[HSE06 hybrid DFT] SrPbN2 (strontium lead nitride) (#122): theoretical band gap = 1.22 eV
[B3LYP] AuI (F-43m): theoretical band gap = 0.90 eV
[DFT-LDA] Zn3Al2S5Se (#146): theoretical band gap = 2.12 eV
[HSE06 hybrid DFT] BeCu2SnSe4 (beryllium copper tin selenide) (#121), on the lattice of BeCu2SnS4: theoretical band gap = 0.96 eV